Sc3Ni2 (P-1) (elements: metals) was studied in DFT-r2SCAN, where its ΔE for the lowest-energy site swap of two unlike atoms equals 1.08 eV. CaMgAl3 intermetallic (No. 119) was studied in DFT-r2SCAN, where its calculated VBM–CBM gap equals 0.00 eV. Zr2Ni3 (Cmcm) was studied in DFT-r2SCAN, where its heat of formation equals -0.36 eV per atom. Within DFT-HSE06, In2SiTe6 (No. 15) is found to have a calculated minimum direct energy gap of 1.44 eV and a calculated band gap including spin-orbit coupling of 1.34 eV. Li5GaGe2O8 (Pc) (pair: Ga Li) was studied in a learned potential, where its minimum MLIP antisite pair formation energy (cells relaxed with the MLIP, not with DFT) equals 0.08 eV and its energy above the parent crystal of the most favorable other chemical ordering, from a machine-learning interatomic potential in cells optimized by it and not by DFT (smallest cells, or any if clearly below the parent) equals -14 meV per atom. Within DFT-r2SCAN, Ti3SbH (No. 221) (without spin polarization) is found to have a heat of formation of -0.52 eV per atom. Within DFT-r2SCAN, a V_Se⁰ center in BiGa2Se4 (bismuth gallium selenide) (No. 126) is found to have a total magnetic moment difference (cell with one vacancy minus perfect cell) of 0.00 μB. Sr24MnIr7O48 (strontium manganese iridium oxide) (No. 2) was studied in DFT-r2SCAN (remark: the magnetic order is undecided), where its maximum local magnetic moment equals 2.23 μB, its magnetic polarization J equals 0.06 T and its energy change from FM to the most stable non-FM ordering equals -12 meV per magnetic atom.